Compound  Case  Method  Remark  Arrhenius activation energy of the reaction from the adsorbed state (250 °C) [eV]  Log10 of the rate constant of the reaction from the adsorbed state in s⁻¹ (250 °C)  Log10 of the reverse rate constant in s⁻¹ (250 °C)  Log10 of the reaction probability per collision (250 °C)
amorphous HfO2 with 6.7 OH/nm²  reaction O-H* + InMe3 → O-InMe2* + CH4 (InMe3 = trimethylindium) at a full inhibitor layer of aniline (bound by aniline + OH* → C6H6N* + H2O; 4.2 per nm²), 1.19 nm² surface unit cell, gas-phase pressure of 10 Pa  transition-state theory on optB88-vdW//r2SCAN+rVV10  not checked against measurements; one patch of a glass that a learned potential made; with estimated vibrations  1.38  -4.1  -6.4  -14.4